[r²SCAN+rVV10 on r²SCAN geometries] an extra K atom in amorphous Nb2O5, Fermi level at mid-gap (remark: not checked against measurements; a learned potential made the glass): most stable charge state = 1 e
[HSE06 on r²SCAN geometries] an extra Ba atom in organosilicate glass (SiCOH) with two methyl groups to three Si, Fermi level at mid-gap (remark: not checked against measurements; the glass is a bond-switching model): most stable charge state = 2 e